Calculated properties

Q: What does r2SCAN+rVV10 give for interstitial F in HgBiAs (P3m1) (remark: with the framework broken)?
A: The binding energy of a single interstitial F atom is 2.47 eV.

Task: estimate the r2SCAN meta-GGA result for an interstitial F atom (F<sub>i</sub>) in ScHf<sub>6</sub>N<sub>8</sub> (No. 225).
Answer: binding energy of a single interstitial F atom 0.78 eV, excess volume of the cell with one added F atom over the pristine cell 8.6 Å3 and M<sub>tot</sub>(host cell + one F atom) − M<sub>tot</sub>(host cell) 0.00 Bohr magnetons

Q: What does DFT (PBEsol) give for an interstitial F atom (F<sub>i</sub>) in Nb<sub>2</sub>C (No. 164)?
A: The binding energy of a single interstitial F atom is 1.67 eV, the excess volume of the cell with one added F atom over the pristine cell is 9.8 Å3 and the M<sub>tot</sub>(host cell + one F atom) − M<sub>tot</sub>(host cell) is 0.00 Bohr magnetons.

Task: estimate the r2SCAN meta-GGA result for an interstitial F atom (F<sub>i</sub>) in Zr<sub>6</sub>P<sub>2</sub>O (No. 12).
Answer: binding energy of a single interstitial F atom 3.91 eV, excess volume of the cell with one added F atom over the pristine cell 3.3 Å3 and M<sub>tot</sub>(host cell + one F atom) − M<sub>tot</sub>(host cell) 0.00 Bohr magnetons

Q: What does r2SCAN meta-GGA give for an interstitial F atom (F<sub>i</sub>) in V<sub>3</sub>B<sub>2</sub> (No. 127)?
A: The binding energy of a single interstitial F atom is -0.37 eV, the excess volume of the cell with one added F atom over the pristine cell is 9.1 Å3 and the M<sub>tot</sub>(host cell + one F atom) − M<sub>tot</sub>(host cell) is 0.00 Bohr magnetons.

Task: estimate the r2SCAN meta-GGA result for an interstitial F atom (F<sub>i</sub>) in Sc<sub>5</sub>WRu<sub>6</sub> (No. 65).
Answer: binding energy of a single interstitial F atom 2.31 eV, excess volume of the cell with one added F atom over the pristine cell 10.7 Å3 and M<sub>tot</sub>(host cell + one F atom) − M<sub>tot</sub>(host cell) 0.00 Bohr magnetons

Task: estimate the r2SCAN meta-GGA result for an interstitial F atom (F<sub>i</sub>) in ordered Hf<sub>0.25</sub>Ti<sub>0.75</sub>N (No. 221) (remark: with the framework broken).
Answer: binding energy of a single interstitial F atom -0.48 eV

Task: estimate the r2SCAN meta-GGA result for an interstitial F atom (F<sub>i</sub>) in V<sub>2</sub>C (No. 60).
Answer: binding energy of a single interstitial F atom 1.16 eV, excess volume of the cell with one added F atom over the pristine cell 5.6 Å3 and M<sub>tot</sub>(host cell + one F atom) − M<sub>tot</sub>(host cell) 0.00 Bohr magnetons

Q: What does r2SCAN meta-GGA give for an interstitial F atom (F<sub>i</sub>) in Ca<sub>2</sub>Pt<sub>6</sub>Ge (No. 12)?
A: The binding energy of a single interstitial F atom is 2.29 eV, the excess volume of the cell with one added F atom over the pristine cell is 6.2 Å3 and the M<sub>tot</sub>(host cell + one F atom) − M<sub>tot</sub>(host cell) is 0.00 Bohr magnetons.

Q: What does revTPSS give for an interstitial F atom (F<sub>i</sub>) in ScHf<sub>2</sub>N<sub>3</sub> (No. 164)?
A: The binding energy of a single interstitial F atom is 0.24 eV, the excess volume of the cell with one added F atom over the pristine cell is 11.6 Å3 and the M<sub>tot</sub>(host cell + one F atom) − M<sub>tot</sub>(host cell) is 0.00 Bohr magnetons.

Q: What does r2SCAN meta-GGA give for an interstitial F atom (F<sub>i</sub>) in Li<sub>5</sub>As<sub>4</sub> (No. 12)?
A: The binding energy of a single interstitial F atom is 4.01 eV, the excess volume of the cell with one added F atom over the pristine cell is 15.2 Å3 and the M<sub>tot</sub>(host cell + one F atom) − M<sub>tot</sub>(host cell) is 0.00 Bohr magnetons.

Q: What does revTPSS give for an interstitial F atom (F<sub>i</sub>) in Mo<sub>3</sub>Zn<sub>2</sub>N (No. 213) (remark: in a cell of 24 atoms)?
A: The binding energy of a single interstitial F atom is -0.16 eV and the excess volume of the cell with one added F atom over the pristine cell is 11.1 Å3.

Q: What does r2SCAN meta-GGA give for an interstitial F atom (F<sub>i</sub>) in Ti<sub>2</sub>In<sub>2</sub>N (No. 166)?
A: The binding energy of a single interstitial F atom is 2.83 eV, the excess volume of the cell with one added F atom over the pristine cell is 8.5 Å3 and the M<sub>tot</sub>(host cell + one F atom) − M<sub>tot</sub>(host cell) is 0.00 Bohr magnetons.

Q: What does r2SCAN meta-GGA give for interstitial F in Ti5O2 (C2/c)?
A: The binding energy of a single interstitial F atom is 3.22 eV, the excess volume of the cell with one added F atom over the pristine cell is 4.3 Å3 and the M<sub>tot</sub>(host cell + one F atom) − M<sub>tot</sub>(host cell) is 0.00 Bohr magnetons.

Task: estimate the r2SCAN meta-GGA result for interstitial F in Ni13Pt2 (P-1) (remark: with the framework broken).
Answer: binding energy of a single interstitial F atom 1.94 eV

Task: estimate the r2SCAN meta-GGA result for an interstitial F atom (F<sub>i</sub>) in Ta<sub>6</sub>S (No. 2).
Answer: binding energy of a single interstitial F atom 2.38 eV, excess volume of the cell with one added F atom over the pristine cell 6.4 Å3 and M<sub>tot</sub>(host cell + one F atom) − M<sub>tot</sub>(host cell) 0.00 Bohr magnetons